First-principles data

Ta4Fe2NiPtSn4 (space group I-4, no. 82) by AM05 → CBM effective mass 0.78 m0
LiBa2O6I (space group Fm-3m, no. 225) by DFT (r2SCAN) → CBM effective mass 0.60 m0
CaSnC2O6 (space group R-3, no. 148), biaxially strained by +1.5% in the (0001) plane by SCAN (remark: doubtful) → CBM effective mass 1.23 m0
Na2HgSnCl6 (space group R3) by WC → CBM effective mass 0.73 m0
CdIn4P4S (space group R3m, no. 160), biaxially strained by -1% in the (0001) plane by PBEsol+D3 → CBM effective mass 0.06 m0
Ge3TeSeS4, two-dimensional structure, at the lattice parameters of Sn3TeSeS4 by DFT (r2SCAN) (remark: doubtful) → CBM effective mass 0.35 m0
Cd5HgS3Te3 (space group Cm, no. 8), biaxially strained by +0.8% in the (001) plane by DFT (r2SCAN) → CBM effective mass 0.09 m0
NaAuTeSe2 (space group C2/c, no. 15) by hybrid DFT (HSE06) → CBM effective mass 0.28 m0
Ta4Ru2NiPdSn4 (space group I-4, no. 82) by DFT (r2SCAN) → CBM effective mass 0.65 m0
SnH3BrClF (space group Pnma, no. 62) by rVV10 (remark: doubtful) → CBM effective mass 1.79 m0
calcium nickel palladium oxide (Ca2NiPdO6) (space group R-3, no. 148), ordering with R-3 symmetry, 100% of pairs unlike by PBEsol+U → CBM effective mass 3.98 m0
LiSbO2 (space group P4/nmm, no. 129) by rev-vdW-DF2 → CBM effective mass 0.24 m0
Al6Se5S (space group P3m1) by DFT (LDA) → CBM effective mass 0.48 m0
molybdenum tungsten sulfide (Mo3WS8) (space group Imm2, no. 44) by HSE06+D3(BJ) → CBM effective mass 0.57 m0
C5H12Cl2N2Pd (space group P2_12_12_1, no. 19), under 1.5 GPa pressure by r²SCAN+rVV10 (remark: doubtful) → CBM effective mass 4.59 m0
MnAt2 (space group C2/m, no. 12) by r²SCAN+rVV10 → CBM effective mass 0.73 m0
C6H2Cl2O4 (space group P2_1/c, no. 14), +2% (001) biaxial strain, out-of-plane dimension fixed by rVV10 → CBM effective mass 3.60 m0
strontium bismuth oxide (Sr3Bi2O8) (space group R-3m, no. 166) by mTASK → CBM effective mass 0.46 m0
BaSrHfS4 (space group Cmmm) by BLYP (remark: doubtful) → CBM effective mass 0.26 m0
C6H5BrN2 (space group P-1, no. 2) by r²SCAN+D3(BJ) (remark: doubtful) → CBM effective mass 6.83 m0
δ-VPO5, uniaxial strain ε = +2% along [001] by r²SCAN+D3(BJ) → CBM effective mass 3.00 m0
SrPbHgO2Cl2 (space group Cm) by HLE17 → CBM effective mass 0.87 m0
sodium aluminum gallium oxide (Na4AlGa3O8) (space group P1, no. 1) by DFT-PBEsol → CBM effective mass 0.37 m0
Ag2SiO3 (space group P212121), +1.6% uniaxial strain along [010] by DFT-PBEsol → CBM effective mass 0.57 m0
Ca4As2ClI (space group R-3m) by DFT (r2SCAN) → CBM effective mass 0.46 m0
cadmium hafnium nitride (CdHfN2) (space group I4_1/amd, no. 141) by DFT-PBEsol → CBM effective mass 0.21 m0
lithium aluminum telluride (LiAlTe2) (space group I-42d, no. 122) by DFT-PBEsol → CBM effective mass 0.38 m0
SO3 (space group P-421c), at 3 GPa by r²SCAN+rVV10 → CBM effective mass 0.72 m0
C6H7NO3 (space group P2_1/m, no. 11), under 3 GPa pressure by rVV10 → CBM effective mass 2.82 m0
rubidium calcium hydride (Rb2CaH4) (space group I4/mmm, no. 139) by hybrid DFT (HSE06) → CBM effective mass 0.74 m0
InAl3Te4 (space group P63mc) by r²SCAN+D3(BJ) → CBM effective mass 0.38 m0
Cs5AuO2Se (space group P4/mmm) by LAK → CBM effective mass 1.00 m0